First-principles data

The (0001) surface of rhombohedral AgZn3 [R-3m] was studied in r2SCAN, where its surface energy per unit area equals 0.80 J/m^2.
Within r2SCAN, V2SiO5 [P-1] (remark: the magnetic order is undecided) is found to have a highest magnetic moment on any atom of 1.47 Bohr magnetons, a saturation magnetic polarisation Js of 0.00 T and a FM stabilisation energy against the most favourable competing order of -33 meV per magnetic atom.
monoclinic CsVWO6 [Cc] was studied in r2SCAN, where its calculated density equals 5.84 g/cc, its formation energy ΔEcp relative to the most competing phases equals -4 meV/atom and its cohesive energy (E_coh) equals 5.83 eV atom⁻¹.
hexagonal Hf2ZrB4P [P-6m2] was studied in r2SCAN, where its volume per atom equals 11.9 Å^3/atom.